a-HfO2 with OH coverage of 6.7 nm⁻², N atom (bonded to H, and to O and 2 Hf of the surface) of intact adsorbed NH, surface concentration Γ = 0.84 nm⁻²
functional: PBEsol ΔSCF on r2SCAN+rVV10 geometries
remark: not checked against measurements; one small patch, and a learned potential made the glass; a bond of the surface opens
N 1s BE shift from N with 3 bonded H neighbors in NH3 vapor: -2.03 eV